{"compound": "orthorhombic BaHgS₂", "space_group": "Pmc2₁, No. 26", "system": "(010) surface", "method": "r²SCAN", "surface energy per unit area [J/m2]": 0.48}
{"compound": "cubic antiperovskite Sr₃PN", "method": "AFQMC on cohesion (against r²SCAN)", "ΔE_coh (AFQMC − DFT) [eV/atom]": -0.12}
{"compound": "ZrP2Se6", "space_group": "R3", "method": "HSE06", "calculated direct band gap [eV]": 2.31, "calculated energy gap including spin-orbit interaction [eV]": 2.21}
{"compound": "cubic W₃Co₃N", "space_group": "Fd3̄m, No. 227", "method": "r²SCAN", "energy by which the lowest altermagnetic ordering is favored over its best non-AM competitor [meV per magnetic atom]": -96.8}